Formula	Case	Method	Remark	Result
reaction of SnH2(CH3)2 with H2 to form SnH3(CH3) and CH4 in the gas phase	-	PW6B95-D3(BJ)//ωB97X-D3(BJ)	the same calculation in ωB97M-V missed its lab check on activation energies	H(TS) − H(separated reactants) at 298 K on the singlet (S = 0) surface 274.6 kJ/mol
the gas-phase protolysis SiHCl3 + CH3CH2OH → SiHCl2OCH2CH3 + HCl	-	r2SCAN-D4//ωB97X-D3(BJ)	the same calculation in ωB97M-V missed its lab check on activation energies; part of the path wasn't followed, so the barrier may be higher	H(TS) − H(separated reactants) at 298 K on the singlet (S = 0) surface 34.0 kJ/mol
reaction of RuCl2(CO)3 with CH3OH to form Ru(CH3O)Cl(CO)3 and HCl in the gas phase	-	ωB97M-V//ωB97X-D3(BJ) (ωB97X-V for some structures)	this method missed its lab check on activation energies; the saddle lies below the separated products	H(TS) − H(separated reactants) at 298 K on the singlet (S = 0) surface 16.5 kJ/mol
gas-phase oxidative addition IrCp + NH3 → IrH(NH2)Cp	-	r2SCAN-D4//ωB97X-D3(BJ)	the same calculation in ωB97M-V missed its lab check on activation energies; strong spin-orbit coupling is left out	enthalpy of activation at 298 K (triplet pathway, from separated reactants) -96.1 kJ/mol
bimolecular oxidative-addition reaction between Mo(C6H6)(CO)2(g) and CH3CH2I(g) producing Mo(C2H5)(C6H6)I(CO)2(g)	-	PBE0-D3(BJ)//ωB97X-D3(BJ)	the same calculation in ωB97M-V missed its lab check on activation energies; backside and radical paths weren't searched	H(TS) − H(separated reactants) at 298 K on the singlet (S = 0) surface 8.8 kJ/mol
gas-phase oxidative addition Mo(EtCp)2 + H2O → MoH(EtCp)2(OH)	-	r2SCAN-D4//ωB97X-D3(BJ)	the same calculation in ωB97M-V missed its lab check on activation energies	H(TS) − H(separated reactants) at 298 K on the singlet (S = 0) surface 30.6 kJ/mol
reaction of Si(OCH3)4 with HI to form SiI(OCH3)3 and CH3OH in the gas phase	-	PW6B95-D3(BJ)//ωB97X-D3(BJ)	the same calculation in ωB97M-V missed its lab check on activation energies	H(TS) − H(separated reactants) at 298 K on the singlet (S = 0) surface 70.4 kJ/mol
gas-phase protolysis Ru(acac)2(CO)2 + HI → Ru(acac)I(CO)2 + Hacac	Hacac: acetylacetone (enol), acac: acetylacetonate	ωB97M-V//ωB97X-D3(BJ) (ωB97X-V for some structures)	this method missed its lab check on activation energies	H(TS) − H(separated reactants) at 298 K on the singlet (S = 0) surface 49.3 kJ/mol
the gas-phase addition MoOCl4 + H2S → Mo(OH)(SH)Cl4	-	PBE0-D3(BJ)//ωB97X-D3(BJ)	not checked against measurements	H(TS) − H(separated reactants) at 298 K on the singlet (S = 0) surface 109.5 kJ/mol
protolytic ligand substitution of Co(CH2CHCH2)(CO)3(g) with CH3CH(CH3)OH(g) that produces Co(CH3CH(CH3)O)(CO)3(g) and releases CH3CHCH2(g)	-	PW6B95-D3(BJ)//ωB97X-D3(BJ)	the same calculation in ωB97M-V missed its lab check on activation energies	H(TS) − H(separated reactants) at 298 K on the singlet (S = 0) surface 97.5 kJ/mol
homogeneous gas reaction in which TaH(CH3O)4 and SiH4 swap ligands to yield TaH2(CH3O)3 and SiH3OCH3	-	PBE0-D3(BJ)//ωB97X-D3(BJ)	not checked against measurements; the saddle lies below the separated products	H(TS) − H(separated reactants) at 298 K on the singlet (S = 0) surface 31.0 kJ/mol
gas-phase protolysis Si(CH3)(N(CH3)2)(NH2)2 + NH3 → Si(N(CH3)2)(NH2)3 + CH4	-	ωB97M-V//ωB97X-D3(BJ)	this method missed its lab check on activation energies	H(TS) − H(separated reactants) at 298 K on the singlet (S = 0) surface 180.4 kJ/mol
gas-phase protolysis SiH3N(CH3)2 + HN(CH3)2 → SiH2(N(CH3)2)2 + H2	-	r2SCAN-D4//ωB97X-D3(BJ)	the same calculation in ωB97M-V missed its lab check on activation energies	H(TS) − H(separated reactants) at 298 K on the singlet (S = 0) surface 103.0 kJ/mol
homogeneous gas reaction in which SnH2(CH3)2 and AlH3 swap ligands to yield SnH3(CH3) and AlH2(CH3)	-	CCSD(T)//ωB97X-D3(BJ)	not checked against measurements; its basis overbinds saddles with such heavy atoms, so the barrier is probably too low	H(TS) − H(separated reactants) at 298 K on the singlet (S = 0) surface 34.7 kJ/mol
the gas-phase oxidative addition Rh(C2H4)2(acac) + PH3 → RhH(C2H4)2(acac)(PH2)	acac: acetylacetonate	PW6B95-D3(BJ)//ωB97X-D3(BJ)	the same calculation in ωB97M-V missed its lab check on activation energies	H(TS) − H(separated reactants) at 298 K on the singlet (S = 0) surface 59.3 kJ/mol
homogeneous gas reaction in which SiBr4 and BCl3 swap ligands to yield SiBr3Cl and BBrCl2	-	PBE0-D3(BJ)//ωB97X-D3(BJ)	not checked against measurements	H(TS) − H(separated reactants) at 298 K on the singlet (S = 0) surface 127.0 kJ/mol